[DFT (r2SCAN)] Y2Cu [C2/m]: mean net atomic charge of Y from Bader analysis = 0.94 e, mean net atomic charge of Cu from Bader analysis = -1.88 e
[DFT (r2SCAN)] SmFe4Al8 [I4/mmm]: L* value = 75, CIE a* = 4, CIE 1976 b* coordinate = 1, C*ab = 4
[DFT (r2SCAN)] NbRuB [Pmma]: reflectivity at 450 nm = 58 %, reflectivity at 550 nm = 57 %, reflectivity at 633 nm = 58 %, reflectivity at 650 nm = 58 %
[DFT (r2SCAN)] LaCo2B2 [I4/mmm]: Fermi-level density of states = 0.40 per eV per atom
[DFT (r2SCAN)] BaNiGa4 [Pmma]: principal EFG component Vzz at the Ba site = -6.40 ×10²¹ V/m², electric field gradient asymmetry η at the barium nucleus = 0.14, absolute value of eQV_zz/h at the barium nucleus = 36.5 MHz, highest pure quadrupole resonance frequency of barium = 18.3 MHz
[DFT (r2SCAN)] Nb2Pd9Al [P4/mmm]: ΔHf = -0.47 eV per atom
[DFT (r2SCAN)] BaAgAl6 [P4/mmm]: bulk modulus B0 = 64 GPa
[r²SCAN+rVV10] KHgI [P4/nmm]: VB1–VB2 splitting = 1.09 eV
[DFT (r2SCAN)] Ti5MoC6 [C2/m]: small-sphere absorption in water over the 400–700 nm range = 8.8 μm²/μm³, small-sphere absorption in water over the 700–1350 nm range = 7.7 μm²/μm³
[DFT (r2SCAN)] Cu6IrO8Br [Fm-3m]: shortest Cu–O bond length = 1.92 Å, shortest Ir–O bond length = 2.12 Å, shortest Cu–Br bond length = 3.21 Å
[DFT (r2SCAN)] Sr2In3Sn2 [C2/m], 119Sn Mössbauer spectrum: isomer shift at Sn nuclei (CaSnO3 or SnO2 standard) = 2.18 mm/s, quadrupole splitting (QS) at the Sn site = 0.60 mm/s, principal EFG component Vzz at the Sn site = -6.53 ×10²¹ V/m², electric field gradient asymmetry η at the tin nucleus = 0.80
[r²SCAN+rVV10] C10H10N8Ni [P-1]: electron DOS mass mde = 9.9 mₑ, 300 K effective density of conduction-band states NC = 7.8e+20 cm⁻³, energy separation to the next conduction band of the same spin = 0.14 eV, mh* = 35 mₑ, DOS effective mass m*_DOS (holes) = 12 mₑ, effective density of states in the valence band at room temperature = 1.1e+21 cm⁻³
[DFT (r2SCAN)] Pt5Zn2Ga [Pbam]: 5d-projected electron count per Pt site in the occupied bands = 9.1, mean energy of the filled platinum 5d states measured from the Fermi level = -3.19 eV, 3d-projected electron count per Zn site in the occupied bands = 10, mean energy of the filled zinc 3d states measured from the Fermi level = -7.16 eV, 4s-projected electron count per Ga site in the occupied bands = 1.2, mean energy of the filled gallium 4s states measured from the Fermi level = -7.70 eV
[DFT (r2SCAN)] BaPdCuGa [R3m] (remark: metallic, and in good metals electrons carry most of the heat): electronic heat conductivity λe at room temperature by the Wiedemann–Franz–Lorenz law = 23 W m-1 K-1, B/G ratio = 2.91, speed of sound (longitudinal) = 3.54 km s⁻¹, shear wave velocity = 1.72 km s⁻¹, vm = 1.93 km s⁻¹, Debye temperature = 201 K, glass limit of κ_lat = 0.47 W m-1 K-1
[DFT (r2SCAN)] CaNbO3 [R3c]: mass density = 4.84 g/cm³
[DFT (r2SCAN)] Ni2Cu3Zn3 [Pmmm]: Bader volume averaged over Ni sites = 12.1 Å^3, Bader volume averaged over Cu sites = 11.8 Å^3, Bader volume averaged over Zn sites = 11.5 Å^3